bare Au(111), ordered monolayer of the amine C12H27N (R-NH2 → RNH2*, R = dodecyl), 4.58 molecules per nm², 1 per cell | BEEF-vdW on rev-vdW-DF2 geometries (remark: not checked against measurements; without the herringbone reconstruction) | energy change per molecule on reaction of the gas with the uncoated surface (negative if energy is released): -0.95 eV | bare-substrate work function: 5.34 eV
bare rutile SnO2(110), ordered monolayer of the phosphonic acid C11H25O4P (R-PO(OH)2 → RPO3H* + H*, R = 11-hydroxyundecyl, H* on a surface anion), 3.11 molecules per nm², 2 per cell | r2SCAN+rVV10 on rev-vdW-DF2 geometries (remark: not checked against measurements; sensitive to the slab's thickness; a proton has passed between the heads, so the equation gives their average form) | energy change per molecule on reaction of the gas with the uncoated surface (negative if energy is released): -4.65 eV
clean Al(111), ordered monolayer of the phosphonic acid C8H19O3P (R-PO(OH)2 → RPO3H* + ½ H2, R = octyl), coverage 4.15 molecules nm⁻², 2 per surface cell | rev-vdW-DF2 (remark: not checked against measurements; a thicker slab binds a little more weakly) | energy change per molecule on reaction of the gas with the uncoated surface (negative if energy is released): -3.06 eV | monolayer formation energy per unit area from the uncoated surface and the gas (negative if favourable): -12.7 eV/nm²
uncoated GaN(10-10) substrate, ordered monolayer of the sulfonic acid C8H18O3S (R-SO3H → RSO3* + H*, R = octyl, H* on a surface anion), coverage 2.43 molecules nm⁻², 2 per surface cell | optB88-vdW on rev-vdW-DF2 geometries (remark: not checked against measurements) | energy change per molecule on reaction of the gas with the uncoated surface (negative if energy is released): -4.69 eV